Simulation summary

One triplet O2 molecule in amorphous-phase Sc2O3 (at one cell's bottleneck, centred 1.96 Å from the nearest atom of the undisturbed glass, closest contact O to O 2.02 Å) was studied in r²SCAN+rVV10 (remark: a learned potential made the glass; bonds of the glass change; the search can miss sites where the gas takes an electron or reacts; for the intact gas, which may also react with the glass; the gas is partly an ion, which semilocal DFT favours; some of the gas's spin passes to the glass; a lower path may be missing), where its hop length equals 0.9 Å, its largest net host-atom displacement for the hop across the barrier equals 1.3 Å, its ΔE‡ for that one hop from the shallower to the deeper site (coarser settings) equals 0.14 eV and its activation energy for that single hop out of the deeper well (coarser computational settings) equals 1.58 eV.
Within ωB97M-V//ωB97X-D3(BJ), the gas-phase dissociative ionization e⁻ + Hf(NMe2)3(NSi2H6) → Hf(NMe2)3 + NSi2H6⁺ (rearranged) + 2 e⁻ (remark: not checked against measurements) is found to have a 0 K thermochemical threshold energy of 10.94 eV.
Within rev-vdW-DF2//r²SCAN+rVV10, the ligand transfer F* + B(OCH3)3 → OCH3* + BF(OCH3)2, which hands OCH3 to a top Zn atom (originally bonded to 4 F and 1 O) on fluorinated hexagonal wurtzite (P6_3mc) ZnO(10-10) with 11.9 F/nm² (1.34 nm² cell) (remark: not checked against measurements; the surface is metastable, as it has a lower form) is found to have a binding energy of the reactant on the surface before reaction (negative if bound) of -1.07 eV, an overall reaction energy, separated reactants to separated products of -0.23 eV, a ΔE from separated reactants to adsorbed products, prior to desorption of -0.31 eV and a product desorption energy of 0.08 eV.
a parallel bilayer of GaSe-type InTe in AbbA AbbA stacking (sites lettered from the bottom, anions in capitals) was studied in rev-vdW-DF2 (remark: not checked against measurements; sensitive to the choice of valence shells), where its total energy relative to the AbbA BccB-stacked bilayer equals 106.71 meV per unit cell and its van der Waals gap (distance between facing atomic planes) equals 4.137 Å.
The point defect Ni_{In} in indium arsenide (neutral, 3 unpaired electrons, 1e20 defects/cm³, 300 K, relaxation-time approximation) was studied in PBEsol (partly with r²SCAN force constants) + T-matrix and Boltzmann transport (remark: the same calculation in r2SCAN missed its lab check; leaves out scattering by the defect's spin or reorientation; the change in the bonds probably reaches beyond the atoms calculated; from a small supercell, whose images affect the defect strongly; the host's gap nearly or wholly closes in this functional; sensitive to a small gap between the defect's levels), where its phonon frequency at 50% thermal conductivity accumulation equals 0.92 THz and its phonon mean free path (MFP) at which cumulative κ reaches 50% of the total equals 320 nm.
a single Cl atom inserted into amorphous W36Si14N50 (in one cell, at the highest saddle of the easiest endless path, with nearby atoms N 2.33, W 2.34, N 2.48, W 2.77, W 2.88 Å away) was studied in DFT (r2SCAN) (remark: a learned potential made the glass), where its q_Bader(Cl) equals -0.56 e, its rough estimate of the partial volume of chlorine equals 18.9 Å^3 and its max. host atom displacement (N moves most) equals 1.45 Å.
Within r²SCAN with semicore states, an O atom (bonded to 1 In and 2 Zn at 1.91 to 2.09 Å) in non-crystalline In–Ga–Zn oxide with [In]:[Ga]:[Zn] = 3:1:1 (defect-free, quenched sample 8) (remark: such values missed their lab check; a learned potential made the glass) is found to have a ¹⁷O quadrupole coupling C_Q (eQV_zz/h) of 4.86 MHz.
Within hybrid DFT (HSE06), O_i near the a-HfO2/a-In2O3 interface (3.4 Å into the amorphous HfO2 from interface 2, bonded to 3 Hf + 1 O at charge 0, bonded to 3 Hf at charge -2) (remark: one site in one model; one charge is only metastable; this method missed its lab check; includes rebonding) is found to have a 1D configuration coordinate offset ΔQ, charge states 0/-1 of 6.1 amu^½ Å.
Within HSE06 on r²SCAN geometries, an O vacancy with one H 3.7 Å away (charge 0; as H on metal; the missing O was bonded to 3 Ga; the metals nearest to the vacant site are Ga at 1.7 Å, In at 2.2 Å, In at 2.3 Å, In at 3.0 Å and Ga at 3.4 Å) in amorphous In-Ga mixed oxide with a molar In-to-Ga ratio of 1:2 (remark: not checked against measurements; a learned potential made the glass; this form is never the stable one in HSE06) is found to have an RMS field spread σ_B of the whole In, Ga and H EPR hyperfine pattern about its center of gravity of 91.7 mT, a second-moment width √M_2 of the full In, Ga and H ESR hyperfine envelope omitting the nucleus with the largest share of M_2 of 46.0 mT and a PR_spin (fraction of cell, ≈180 atoms) of 0.037.
Within ωB97M-V/SMD//B3LYP-D4, the second intermediate in the aqueous cleavage of the Ge-O bond of Ge(OH)3-OSiH3 (a cluster model of SiGe's oxide) by acid hydrolysis with H3O⁺ (2 further explicit waters, etchant at 1 mol/L, associative path; at this point: adduct) is found to have a WBI of the Ge–O bond to the leaving group of 0.45, a net atomic charge of the germanium centre from intrinsic atomic orbitals of 1.76 e and an IAO partial charge of the leaving oxygen atom of -0.84 e.
The point defect Ba_{Pb} in rock salt lead selenide in Fm-3m was studied in r²SCAN+rVV10 with HSE06 band edges (remark: this method missed its lab check), where its only thermodynamically stable charge state equals 0.00 e.
Within rev-vdW-DF2, the band of the C-H stretch of CH bonded to two C and Hf (5 modes per cell) at the reacting site before the step O-Hf(C5H5)(OH)2* + H2O → O-Hf(OH)3* + CpH (earlier: HfCp(NMe2)3 binds at O-H and loses NMe2 as HNMe2, then H2O replaces the grafted group's NMe2 with OH, releasing HNMe2 (twice)) on SiO2(101) (α-cristobalite, 4.9 single silanols/nm²) (1.6 nm² cell) (remark: not checked against measurements) is found to have an out-of-plane IR intensity per cell of 0.7 km/mol.